DFT results

When tetragonal NaS2 (space group I-42d, #122) is calculated with r²SCAN, the maximum energy harvesting figure of merit is 0.04 GPa.